First-principles data

When an isolated system of one neutral fluorine atom and one neutral hafnium atom (lowest electronic state found, relative to the separate atoms) is calculated with scalar-relativistic r²SCAN (remark: not checked against measurements; lacks spin-orbit coupling, which matters here), the interaction energy (1.4 Å apart) is 0.109 eV, the interaction energy (1.5 Å apart) is -3.470 eV and the interaction energy (1.6 Å apart) is -5.496 eV.

We ran optB86b-vdW on a bilayer of α-In2Se3-type In2S3 (fourfold side down) sliding from AbBcA BaAcB to AbBcA CbBaC stacking (sites lettered from the bottom, anions in capitals) (remark: not checked against measurements; rough, as the gap is nearly or fully closed; a layer's own planes slip at some shifts, so it may keep its form only by symmetry; sensitive to the choice of valence shells) and found that its interlayer binding energy (in AbBcA BaAcB stacking) is 19.62 meV/Å² and its peak interlayer shear stress (out of AbBcA BaAcB stacking) is 354 MPa.

We ran optB86b-vdW on monolayer InSe supported on a monolayer of polar α-phase In₂Se₃ (1×1 on 1×1 cells, the polar layer strained to fit, the polar layer's dipole away from InSe, which lies on its sixfold side) (remark: not checked against measurements) and found that its calculated band gap is 0.51 eV.

When the Ni interstitial (Niᵢ) in wurtzite gallium nitride (#186) (charge +1, spin 1/2, about Cs symmetry, nucleus: N with 1 Ni at 1.92 Å and 4 Ga at 1.93 to 2.10 Å, 1.92 Å from the atom with the most spin) is calculated with PBEsol on HSE06 geometries, the isotropic ¹⁴N hyperfine coupling a is 3.03 MHz, the axial ¹⁴N hyperfine coupling b (A∥ = a + 2b) is 4.88 MHz, the quadrupole coupling eQVzz/h of ¹⁴N is -0.71 MHz and the net spin on the atom (in its Voronoi cell) is 0.100 electrons.

When a Cl atom (bonded to Mo) of intact adsorbed MoCl5 on clean TiN(100) (coverage 0.86 per nm²) is calculated with r²SCAN ΔSCF on r²SCAN+rVV10 geometries (remark: not checked against measurements; may be in another magnetic state; a charge-transfer final state, so the main line may lie higher), the core-level Cl 2p3/2 binding-energy shift (relative to Cl bonded to H in gaseous HCl, after adding the adsorbate-free surface's work function) is -7.77 eV and the final-state (screening) part of the Cl 2p3/2 shift (relative to Cl bonded to H in gaseous HCl, after adding the adsorbate-free surface's work function) is -4.36 eV.

We ran r²SCAN+rVV10 on a free-standing (111) film of 5 cation layers cut from rhombohedral (R3) HfO2 (indexed on a 5.1 × 5.1 × 5.1 Å cell, bare, faces named by its polarization as cut) (remark: not checked against measurements; the film left that phase as it relaxed, and what it became depends on the search) and found that its excess stress per face along the cell's 7.13 Å edge (positive if tensile) is 2.26 N/m, its excess stress per face perpendicular to the cell's 7.13 Å edge (positive if tensile) is -1.12 N/m and its magnitude of the shear excess stress per face along the cell's 7.13 Å edge is 0.04 N/m.

When the reaction 1/2 [Al(N(CH3)2)3]2(g) + RuO4(g) + 11/2 H2(g) → RuAl(s) + 3 HN(CH3)2(g) + 4 H2O(g) is calculated with RPBE//rev-vdW-DF2 (remark: this method missed its lab check, putting depositions too far uphill), the electronic reaction energy is -6.70 eV, the reaction free energy with each gas at 1 bar (200 °C) is -6.61 eV, the reaction free energy with each gas at 1 bar (300 °C) is -6.79 eV and the reaction free energy with each gas at 1 bar (400 °C) is -6.94 eV.

We ran transition-state theory on r²SCAN+rVV10 on the reaction Hf-O + H2O → Hf-OH + H-O of one molecule with one Hf-O bond in HfSiO₄ (amorphous) (at one 2.07 Å bond picked as typical, with the attacked Hf bonded to 6 O, and the leaving O to 3 Hf at angles of 98° and 138° to the bond) (remark: not checked against measurements; a learned potential made the glass; other bonds change too; may be several orders of magnitude too high; the search is unsure in glasses with a metal; the attacked bond doesn't fully break; no tunnelling or back reaction) and found that its log10 of the rate per bond in s⁻¹ (in equilibrium with the gas at 1 bar, 25 °C) is -9.4.

When an In atom (neighbours O at 2.00, 2.05 and 2.15 Å; nearest metal Zn at 3.01 Å; 1.62 Å from the defect) with the most spin in its sphere at an O vacancy (charge +1; the missing O was bonded to 1 In and 3 Zn; nearest metals In at 1.6 Å, Zn at 1.9 Å, Zn at 2.3 Å, Zn at 2.4 Å and Ga at 3.6 Å) in non-crystalline InGaZnO₄ formed by cooling at 270 kelvin per picosecond is calculated with HSE06 on r²SCAN geometries (remark: a learned potential made the glass; this form is never the stable one in HSE06), the net s spin on the atom (in its PAW sphere) is 0.083 electrons, the net p spin on the atom (in its PAW sphere) is 0.076 electrons and the net d spin on the atom (in its PAW sphere) is 0.010 electrons.

We ran HSE06 on r²SCAN geometries on Si-substituted In₂O₃ (Ia-3, 6.25% of the In sublattice, dopant concentration 1.9×10²¹ cm⁻³) (periodic array of neutral dopants, site beside 6 O, at the undoped r2SCAN lattice, site symmetry -3, no spin-orbit coupling) (remark: this method missed its lab check; another form is close in energy, and other methods may prefer it) and found that its calculated change in the band gap (undoped host with as many electrons in jellium) is -0.203 eV, its rise of the absorption edge (undoped host with as many electrons in jellium) is 1.597 eV, its optical effective mass (undoped host with as many electrons in jellium) is 0.428 m_e and its unscreened plasma energy (undoped host with as many electrons in jellium) is 2.48 eV.

We ran LAK on r²SCAN geometries on an In atom (bonded to 6 O; 3.66 Å from the defect) at interstitial H (charge -1; as H on metal; nearest metals In at 1.8 Å, In at 2.1 Å, Zn at 2.3 Å, In at 3.2 Å and In at 3.3 Å) in a-In–Ga–Zn–O with cation ratio In:Ga:Zn = 5:1:3 (remark: such values missed their lab check, which had only other elements; a learned potential made the glass; usually not the lowest form at this charge; includes a lasting rearrangement of the glass; the sign means little, as η is near 1) and found that its quadrupole coupling C_Q of ¹¹⁵In is 180 MHz.

When a single Mo adatom on one layer of pseudomorphic Re on Ru(0001) is calculated with DFT-PBEsol (remark: the same calculation in r2SCAN+rVV10 missed its lab check on metal adatoms; the added element's arrangement is assumed), the adsorption energy from the free atom (negative if bound) is -6.195 eV.